DFT results

Crystal & Space group & Case & Method & Remark & Result \\
\hline
neutral Kr atom interacting with a neutral Pb atom in vacuum & - & unrestricted formalism, lowest electronic state obtained & scalar-relativistic r2SCAN & - & net number of unpaired spins at a separation of 1.4 Å 2; net number of unpaired spins at a separation of 1.5 Å 2; net number of unpaired spins at a separation of 1.6 Å 2; net number of unpaired spins at a separation of 1.8 Å 2; net number of unpaired spins at a separation of 2 Å 2; net number of unpaired spins at a separation of 2.2 Å 2 \\
neutral Cl atom interacting with a neutral Sn atom in vacuum & - & lowest-energy electronic solution found, vs. two non-interacting atoms & scalar-relativistic CCSD(T) & not checked against measurements & interaction energy at a separation of 1 Å 136.4 eV; interaction energy at a separation of 1.1 Å 91.56 eV; interaction energy at a separation of 1.2 Å 61.66 eV; interaction energy at a separation of 1.3 Å 40.91 eV; interaction energy at a separation of 1.4 Å 26.32 eV; interaction energy at a separation of 1.5 Å 16.11 eV \\
the 180° domain wall on (11-20) in wurtzite Al0.917Sc0.042Y0.042N & - & the armchair inversion boundary, one random arrangement of 240 sites & r2SCAN+rVV10 & not checked against measurements & domain wall energy 254 mJ/m²; average activation energy per unit wall area for moving a flat domain wall by one step 280 mJ/m² \\
zinc-blende GaAs & - & Si interstitial, charge +2, defect conc. 1E20 cm-3, w/o free-carrier scattering & r2SCAN + T-matrix and Boltzmann transport & this method missed its lab check on dopants that give free carriers; the defect's scattering is probably a little low & mean phonon-defect scattering rate τ⁻¹ at a frequency of 0.5 THz 0.010 ns⁻¹; mean phonon-defect scattering rate τ⁻¹ at a frequency of 1 THz 0.22 ns⁻¹; mean phonon-defect scattering rate τ⁻¹ at a frequency of 1.5 THz 2.7 ns⁻¹; mean phonon-defect scattering rate τ⁻¹ at a frequency of 2 THz 33 ns⁻¹; mean phonon-defect scattering rate τ⁻¹ at a frequency of 3 THz 67 ns⁻¹; mean phonon-defect scattering rate τ⁻¹ at a frequency of 4 THz 230 ns⁻¹ \\
AlH(CH$_{3}$)F adsorbed on the Al/Ir termination of IrAl(110) & - & - & detailed balance with unit sticking on r2SCAN+rVV10//rev-vdW-DF2 & the same calculation in rev-vdW-DF2 missed its lab check on binding energies; a bond is so stretched that an adsorbate may be little more than its pieces & log10 of the rate constant for desorption in s⁻¹ at 200 °C -20.0; log10 of the rate constant for desorption in s⁻¹ at 300 °C -13.5; log10 of the rate constant for desorption in s⁻¹ at 400 °C -8.9 \\
dissociative ionization of gaseous C$_{3}$F$_{3}$ to CF$_{2}$C⁺ + CF + 2e⁻ by electron impact & - & parent molecule: trifluoropropargyl radical & r2SCAN-D4//ωB97X-D3(BJ) & not checked against measurements & 0 K thermochemical threshold energy 16.44 eV \\
surface reaction SiClI$_{2}$* → SiI$_{2}$* + Cl* on the Si-terminated MnP-type RhSi(011) surface (axes b < a < c) & - & - & harmonic transition-state theory on rev-vdW-DF2 & this method missed its lab check on barriers; a reactant or product has no intact minimum & log10(k$_{rev}$/s⁻¹) at 300 °C, per site at unit coverages 5.6 \\
B/P co-doped amorphous silica (3 B and 2 P per 14 Si, Si$_{28}$B$_{6}$P$_{4}$O$_{75}$ supercell) & - & reaction P-O + H2 → P-H + H-O of one molecule with one P-O bond, single representative site, bond length 1.56 Å, bond angle 143° at the leaving O, nearest neighbors 4 O for the attacked P and 1 P and 1 Si for the leaving O & r2SCAN+rVV10 & not checked against measurements; the glass is a bond-switching model & pre-reactive complex energy relative to the separated reactants (free molecule and empty glass) 0.28 eV \\
amorphous Si$_{3}$N$_{4}$ with 4.3 NH$_{2}$ and 4.3 NH per 100 Å² of surface & - & dimethylbis(methylcyclopentadienyl)hafnium adsorbed on a full inhibitor layer of acetylacetone (enol) (bound by Hacac + NH2* → C5H7O2* + NH3; 3.4 per nm²), 1.16 nm² supercell & rev-vdW-DF2//r2SCAN+rVV10 & not checked against measurements; one patch of a glass that a learned potential made; the slab has a lower form & molecular ΔE$_{ads}$ (negative for binding) -0.69 eV \\
H$_{2}$O$_{2}$ on AlN(0001) with the top Al atoms 75% NH$_{2}$- and 25% NH$_{3}$-covered & - & associative (non-dissociative) adsorption at 1.00 nm⁻² & HSE06-D3//r2SCAN+rVV10 & not checked against measurements; the slab has an unscreened polarization field & ΔE$_{ads}$ (negative means binding) -0.43 eV \\
TiN & Fm$\bar{3}$m & uniaxial strain ⊥ (100), zero transverse strain & r²SCAN & past the first instability in r2SCAN & interatomic distance of the most elongated Ti-N neighbor pair at 9% strain in tension 2.306 angstrom; interatomic distance of the most elongated Ti-N neighbor pair at 12% strain in tension 2.370 angstrom; interatomic distance of the most elongated Ti-N neighbor pair at 15% strain in tension 2.433 angstrom; interatomic distance of the most elongated Ti-N neighbor pair at 18% strain in tension 2.497 angstrom; interatomic distance of the most elongated Ti-N neighbor pair at 21% strain in tension 2.560 angstrom \\
LuIr$_{2}$ & Fd$\bar{3}$m & at the r2SCAN equilibrium geometry & r2SCAN + Boltzmann transport with a constant mean free path & this method missed its lab check; the mean Hall coefficient's sign depends on the scattering that is assumed; the bands' parts of the mean Hall coefficient nearly cancel, so unequal scattering could change even its sign & normal Hall coefficient at 295 K (low field, negative for n-type conduction) 4.09 ×10⁻¹⁰ m³/C \\
HfZrO4 & Pc & Fe migration by the interstitial mechanism, an ordered alloy, path: the lowest for long-range travel along one line, charge +3 & r²SCAN & a change of spin could lower the barrier; a rival form or path lies close; the supercell may bias an open shell's anisotropy; not checked against measurements & strain derivative of the migration barrier for biaxial strain in the (001) plane (tensile positive) 63 meV/%; strain derivative of the migration barrier for uniaxial stress along [100] (tensile strain positive) 46 meV/% \\
O$_{3}$ on an a-Al$_{2}$O$_{3}$ slab with a surface density of 7.2 F per nm² & - & associative (non-dissociative) adsorption at 0.90 nm⁻² & rev-vdW-DF2//r2SCAN+rVV10 & not checked against measurements; the gap nearly closes, so it's sensitive to the cell and method; one small patch, and a learned potential made the glass; the surface is metastable, as it has a lower form & ΔE$_{ads}$ (negative means binding) -0.65 eV \\
SBr⁻ + O dissociation channel of electron attachment to an isolated SOBr molecule & - & - & ωB97M-V//ωB97X-D3(BJ) & not checked against measurements & 0 K thermochemical threshold energy 2.12 eV \\
an adlayer of atomic H on Al-terminated RuAl(100) & - & 1.07 nm² cell & rev-vdW-DF2 & not checked against measurements; lies above a mixture of thinner and denser layers in rev-vdW-DF2 & E$_{form}$ per adsorbate (mean, 3.7 nm⁻², H$_{2}$(g) reference) -0.18 eV; E$_{form}$ per adsorbate (mean, 7.4 nm⁻², H$_{2}$(g) reference) -0.20 eV; E$_{form}$ per adsorbate (mean, 11.2 nm⁻², H$_{2}$(g) reference) -0.21 eV; E$_{form}$ per adsorbate (mean, 14.9 nm⁻², H$_{2}$(g) reference) -0.21 eV \\
Cu(CH3N(CH3)CH2C(CH3)O) adsorbed on Al-terminated θ-CuAl2(001) & - & - & RPBE//rev-vdW-DF2 & the same calculation in rev-vdW-DF2 missed its lab check & ΔE$_{f}$ (vs. Cu(s), CH$_{4}$(g), H$_{2}$O(g), NH$_{3}$(g), H$_{2}$(g)) 5.51 eV \\
Ru(EtCp)2 adsorbed on hydroxylated wurtzite ZnO(10-10), with 3.0 terminal OH, 3.0 bridging OH and 3.0 H2O per nm² & - & associative (non-dissociative) adsorption at 0.75 nm⁻² & r2SCAN+rVV10 & - & Bader charge on the adsorbate (net, positive for electron loss) 0.03 e; E$_{vac}$(after adsorption) − E$_{vac}$(before adsorption) -0.17 eV \\
pre-addition complex of RuOF$_{4}$ with NH$_{3}$ en route to Ru(NH$_{2}$)(OH)F$_{4}$ in the gas phase & - & spin multiplicity 1 & PBE0-D3(BJ)//ωB97X-D3(BJ) & not checked against measurements & enthalpy minus the summed enthalpies of the isolated reactants, all at 298 K -88.7 kJ/mol \\
Mo & Im$\bar{3}$m & W substituting for Mo at the unstable stacking fault for 1/2[1$\bar{1}$1] slip on (110) & r²SCAN & - & Bader charge of W at the site nearest the fault plane -0.16 e; nearest-neighbor distance of W on the site nearest the fault plane 2.728 angstrom; Bader charge of W far from the fault -0.18 e; shortest interatomic distance to W at a site far from the fault 2.731 angstrom; ΔV$_{rel}$ at a site remote from the fault plane 0.3 Å³ \\
CrB-type ZrAl & Cmcm & - & PBEsol + Boltzmann transport & the same calculation in r2SCAN missed its lab check & ρ$_{a}$(295 K), phonon-limited 20.2 micro-ohm cm; ρ$_{ph}$ along the b axis at 295 K 56.4 micro-ohm cm; electron-phonon resistivity at 295 K along [001] 46.2 micro-ohm cm; direction-averaged phonon-limited resistivity at 295 K 33.8 micro-ohm cm \\
P42/nmc tetragonal ZrO$_{2}$:(Al,F), Al on 6.25% of cation sites, F on 3.12% of anion sites & - & zero stress, one Zr$_{30}$Al$_{2}$O$_{62}$F$_{2}$ special quasirandom structure (SQS) & r2SCAN+rVV10 & - & effective CN of Al 4.5; average length of bonds to Al 1.851 angstrom; effective CN of Zr 6.5; average length of bonds to Zr 2.143 angstrom; effective CN of O 3.2; average length of bonds to O 2.118 angstrom \\
the gas-phase oxidative addition Co(CO)2(NO) + HCl → CoHCl(CO)2(NO) & - & - & PBE0-D3(BJ)//ωB97X-D3(BJ) & the same calculation in ωB97M-V missed its lab check on transition metals' reaction enthalpies; spin-contaminated; the path may end in a higher isomer of the product & 298 K reaction enthalpy -11.1 kJ/mol \\
m-Hf$_{0.5}$Zr$_{0.5}$O$_{2}$ (space group P21/c) with substitutional La at 3.12% and Y at 3.12% of cation sites plus charge-compensating vacancies at 1.56% of O sites & - & zero stress, one Hf$_{15}$Zr$_{15}$LaYO$_{63}$ special quasirandom structure (SQS) & HSE & not checked against measurements & pseudocubic short-axis length 5.161 angstrom; intermediate edge length of the pseudocubic cell 5.210 angstrom; largest pseudocubic lattice parameter 5.333 angstrom \\
clean amorphous InGaZnO$_{4}$ & - & Si atom (in H8NSi3; bonded to 3 H and N; Si-N 1.80 Å) of reacted trisilylamine (split into H8NSi3 (on O and Zn) and H (on Ga)), areal coverage of 0.86 per square nanometer & r2SCAN on r2SCAN+rVV10 geometries & one small patch, and a learned potential made the glass; other products may be lower & Si Bader charge (ground state) 2.69 e; Bader charge of Si with the core hole (hole charge included) 1.95 e; extra electrons in the adsorbate's Bader volumes with the core hole relative to the ground state (overestimate of charge transfer) 0.15 \\
Si(110) surface covered with SiO$_{2}$ & - & Si dangling bond (backed by three Si, a centre of the Pb family) near the interface, 0.9 Å into the Si from interface 1, total charge 0, reaction: Si• + H2O → Si-OH + H & LC-ωPBE + transition-state theory with a kT/h prefactor & one path at one site in one model; the bonds that change differ from those named; the released atom ends up bonded, not free; not checked against measurements & log10 of the ZPE-corrected reverse rate constant in s⁻¹ at 125 °C -0.3; log10 of the ZPE-corrected reverse rate constant in s⁻¹ at 400 °C 5.3 \\
amorphous hydrogenated carbon (a-C:H) containing 36 at.% hydrogen (C$_{96}$H$_{54}$ model) & - & one He atom, transition state at the bottleneck of one cell, ring of 26 C atoms, centered 1.47 Å from the nearest atom of the unperturbed glass, shortest contact He–H 1.81 Å & r2SCAN+rVV10 & the glass is a bond-switching model & highest harmonic frequency from the guest-only partial Hessian 570 cm^-1; guest harm. vib. freq. (2nd highest, glass fixed) 390 cm^-1 \\
gas-phase dissociation Ru(C4H6)(CO)3⁺ → Ru(CO)3⁺ + 1,3-C4H6 & - & ligand: butadiene & ωB97M-V//ωB97X-D3(BJ) & not checked against measurements & D(0 K) 2.39 eV \\
antiparallel bilayer of WSi2N4 midway between AbBcBbA BaAcAaB and AbBcBbA CbBaBbC stacking & - & anion positions in capital letters, lowest atomic plane first & rev-vdW-DF2 & not checked against measurements; sensitive to the choice of valence shells & energy relative to AbBcBbA BaAcAaB stacking 32.25 meV per unit cell; vertical distance between the nearest atomic planes of adjacent layers 3.090 angstrom \\
gaseous ZnCl(dmae) & - & name: chloro(2-dimethylaminoethoxo)zinc & binary-encounter-Bethe (BEB) theory on Hartree-Fock orbitals with an ωB97M-V threshold & not checked against measurements & Maxwellian electron-impact ionization rate coefficient at T$_{e}$ = 2 eV 3.4e-16 m³/s; Maxwellian electron-impact ionization rate coefficient at T$_{e}$ = 3 eV 2.9e-15 m³/s; Maxwellian electron-impact ionization rate coefficient at T$_{e}$ = 5 eV 2.1e-14 m³/s; Maxwellian electron-impact ionization rate coefficient at T$_{e}$ = 10 eV 1.2e-13 m³/s \\
Ti$_{3}$AlC–monoclinic HfO$_{2}$–Ti$_{3}$AlC junction with all three layers (001)-oriented & - & mean line of the regular Ti atoms inside the electrode in a stack & PBEsol on r2SCAN geometries & one small model of the interface & SD of the initial-state Ti 2p CLS over atomic sites 0.14 eV \\
Rh(CH$_{2}$CHCH$_{2}$)(CO)$_{2}$(ads) → Rh(CH$_{2}$CHCH)(CO)$_{2}$(ads) + H(ads) on the Rh(111) surface & - & - & rev-vdW-DF2 & this method missed its lab check & activation barrier relative to the adsorbed reactant 0.69 eV; energy of the activated complex relative to the reactant in the gas phase -2.58 eV \\